Simulation summary

C49-TiSi2 on GaP(001) was studied in r2SCAN, where its interfacial energy per unit area (γ_int) equals 0.27 J/m². Within r2SCAN, a ZrRh3/Ga2AsP (001) Schottky contact is found to have an interfacial energy per unit area (γ_int) of 0.08 J/m². a Ti2Ga/Ge (110) Schottky contact was studied in r2SCAN, where its interfacial energy per unit area (γ_int) equals 0.44 J/m². a Pd2B/β-Ga2O3 (010) Schottky contact was studied in r2SCAN, where its interfacial energy per unit area (γ_int) equals 1.27 J/m². Within r2SCAN, TiN on InGaP2(001) is found to have an interfacial energy per unit area (γ_int) of 1.52 J/m². TiSi on Cd2SeTe(001) was studied in r2SCAN, where its interfacial energy per unit area (γ_int) equals 0.31 J/m². a ScRu/Ga2AsP (110) Schottky contact was studied in r2SCAN, where its interfacial energy per unit area (γ_int) equals -0.52 J/m². a RuGa/ZnSe (110) Schottky contact was studied in r2SCAN, where its interfacial energy per unit area (γ_int) equals 0.97 J/m². MoNi4 on ZnS(110) was studied in r2SCAN, where its interfacial energy per unit area (γ_int) equals 1.29 J/m². Within r2SCAN, a PtGe/Si (110) Schottky contact is found to have an interfacial energy per unit area (γ_int) of 0.14 J/m². an Au5Sn/3C-SiC (110) Schottky contact was studied in r2SCAN, where its interfacial energy per unit area (γ_int) equals 1.79 J/m². Hf5Si3 on Si(001), with segregated Se was studied in r2SCAN, where its interfacial energy per unit area (γ_int) equals 0.79 J/m². a ZrSi2/O-terminated diamond (001) Schottky contact was studied in r2SCAN, where its interfacial energy per unit area (γ_int) equals -4.61 J/m². a ZrPt3/InGaP2 (001) Schottky contact was studied in r2SCAN, where its interfacial energy per unit area (γ_int) equals 0.76 J/m². Within r2SCAN, PdSi on Si(001), with segregated Ag is found to have an interfacial energy per unit area (γ_int) of 1.09 J/m². a TaCr2/AlGaAs2 (001) Schottky contact was studied in r2SCAN, where its interfacial energy per unit area (γ_int) equals 1.18 J/m².